## BaAl4O7 (No. 15), Zn_Al center (site 2 of 2), 1 in every 8 substituted
PBEsol results
substitution energy: 6.21 eV

## BaSn3(0001) slab (No. 194), 5.4 Å thick film
r2SCAN results
surface energy: 0.44 J/m²

## Zr2InN, film, in (11-20) orientation,, ca. 10 Å thick, in the ordered crystal's own setting, outermost In sites occupied by Bi
HSE06 results
work function: 3.29 eV

## NiMoO4(1 1 0) slab (No. 63), 4.7 Å thick film
PBEsol results
magnetic moment: 0.33 μB per atom

## Mn6Sn2CN (No. 12)
r2SCAN results
remark: doubtful
energy of mixing from Mn3SnN and Mn3SnC in the Cmcm structure: 3.548 meV/atom

## WPtAu (No. 129)
PET-OMat-S (machine-learned potential) results
remark: without LO-TO splitting
highest zone-center phonon: 205 cm⁻¹

## InSb3S6 (Cmc21), sheet, 1 layer
LDA results
ionization energy: 5.75 eV

## Zr2Pt3Si4 (No. 64)
LDA results
calculated band gap: 0.00 eV

## Ba3Rh2BiO9 (P-3m1), neutral Rh vacancy, 30-atom cell
HSE06 results
remark: doubtful: the moment doesn't fit the electron count, so bands are partly filled on this k-mesh
net spin moment of the cell: 6.5 μB
largest spin moment on one atom: 1.300 μB

## LaRh6Sn4 (No. 187), Pb_Sn center (9-fold site), 1 in every 12 substituted
HSE12s results
density of states within about 0.4 eV of the Fermi level: 0.328 states/eV per atom

## FePd8 (No. 139)
r2SCAN+rVV10 results
calculated band gap: 0.00 eV

## Ni6InSn (P-6m2), neutral B interstitial, 24-atom cell
mBEEF results
density of states within about 0.4 eV of the Fermi level: 0.721 states/eV per atom